Calculated properties

When Mn2CoGe [F-43m] (-1% (001) biaxial strain) is calculated with DFT (r2SCAN), the shortest distance from Mn to its first shell of neighbours is 2.577 Å and the longest distance from Mn to its first shell of neighbours is 2.577 Å.